We ran PET-OMat-S (machine-learned potential) on a (110)-oriented Sc5RhAu4 surface [P4/mmm] (4.7-Å-thick slab) and found that its E_surf is 1.1 J/m². We ran GAM on a (10-10)-oriented WCo5 surface [P-62m] (15.1-Å-thick slab) and found that its magnetic moment is 1.0 μB/atom. We ran r2SCAN+D3(BJ)-ATM on a Lu atom occupying a Zr lattice site (Lu_Zr) (site 2 of 2) in CaZrGeO5 [P-1] (on 1 of 4 sublattice sites) and found that its net μ_spin per cell is 1 μB and its maximum site-projected spin moment is 0.271 μB. We ran r2SCAN+SOC on a Te atom occupying a P lattice site (Te_P) in Sr4PSe2 [Cmcm] (on 1 of 6 sublattice sites) (remark: doubtful: it includes the strain energy of another functional's geometry) and found that its substitution energy is -0.5 eV. We ran DFT-PBEsol on CrMn2Si [P4/mmm] and found that its minimum optical phonon frequency ω_min at the Γ point (imaginary modes negative) is 164.2 cm-1. When a Ta atom occupying a Ca lattice site (Ta_Ca) (site 2 of 2) in CaPd3Si2 [Imm2] (on 1 of 6 sublattice sites) is calculated with optB88-vdW (remark: doubtful: it includes the strain energy of another functional's geometry), the substitution energy is 3.7 eV. We ran N12 on a neutral Al vacancy defect (Vac_Al) (next to 1 As and 3 P) in GaAl3P3As [Cm] (32-site supercell, all Δμ = 0 relative to the elemental phases) (remark: doubtful: it includes the strain energy of another functional's geometry) and found that its ΔE_f is 5.0 eV. We ran PET-MAD-S 1.6 (machine-learned potential) on a (010)-oriented AgAlS2 surface [Pna21] (15.7-Å-thick slab) and found that its E_surf is 0.5 J/m². We ran HISS on a Cl atom occupying a S lattice site (Cl_S) (site 1 of 3) in Ti3InS6 [P-3m1] (on 1 of 24 sublattice sites) and found that its density of states within about 0.4 eV of the Fermi energy is 0.322 states/eV per atom. When the neutral H interstitial (H_i) in CaYPd5Ge2 [P4/mmm] (36-atom host supercell) is calculated with MVS, the density of states within about 0.4 eV of the Fermi energy is 0.429 states/eV per atom. When Sb2Te2SeS [P-1] is calculated with DFT-r2SCAN (remark: doubtful: this method may have relaxed the cell to another structure than the given one), the enthalpy of formation is -0.2 eV per atom. When a neutral Ba vacancy defect (Vac_Ba) (site 1 of 2) in Ba3RuCu2O9 [P-3m1] (30-atom host supercell) is calculated with r2SCAN+rVV10, the density of states within about 0.4 eV of the Fermi energy is 0.518 states/eV per atom, the spin polarisation of the electronic states near the Fermi level is 29.10 %, the net μ_spin per cell is 0.942 μB and the maximum site-projected spin moment is 0.347 μB. When the (100) surface of CaMgPt2Al [I-4m2] (8.2 Å film) is calculated with DFT-HSE06, the calculated E_g is 0.0 eV. We ran TM on a (010)-oriented Ag3SeF2 surface [Immm] (7.7-Å-thick slab) and found that its density of states within about 0.2 eV of the Fermi energy is 0.252 states/eV per atom. We ran DFT-r2SCAN on a (001)-oriented Mg4Y3Cu2 surface [C2/m] (7.6-Å-thick slab) and found that its average distance from each atom to its closest neighbor is 2.838 Å, its film thickness t from the outermost nuclear positions is 5.450 Å and its minimum atomic pair distance r_min is 2.672 Å. We ran MACE-MPA-0 (machine-learned potential) on Sr3CaPd2Ni2As8 [Cm] and found that its enthalpy of formation is -0.7 eV per atom.